InP (F-43m), interstitial Cu at the P core of the 30° Shockley partial, Burgers vector 1/6⟨112⟩, line along ⟨110⟩, glide plane (111), core structure: glide set, with its core atoms paired along the line, one defect per 16.7 Å of line
functional: r²SCAN
Cu nearest-neighbour distance at the dislocation core (q = -1): 2.20 angstrom
net atomic charge of Cu at the dislocation core from Löwdin population analysis, charge state -1: 0.68 e
core-centre distance of the minimum-energy site, charge -1: 0.6 angstrom
percentage excess in Voronoi volume, in the pristine core, at its preferred site in charge state -1: 0.7 %